{"compound": "TiWS3Se", "space_group": "P3m1", "method": "rev-vdW-DF2", "calculated bandgap energy [eV]": 0.0}
{"compound": "TiO₂", "space_group": "Fd3̄m", "system": "ε_biax = +3% in the (001) plane, all other strains zero", "method": "PBE+U", "calculated bandgap energy [eV]": 3.2, "expt.": "TiO2 (TiO2(B)): band gap 3.0 eV (n-type)"}
{"compound": "Pb₂HgCl₆", "space_group": "I4/mmm", "method": "GGA-PBEsol", "remark": "doubtful", "calculated bandgap energy [eV]": 0.6}
{"compound": "FeCoNi", "space_group": "P2/m", "system": "+1.6% axial strain in the [001] direction", "method": "GGA-PBE", "calculated bandgap energy [eV]": 0.0}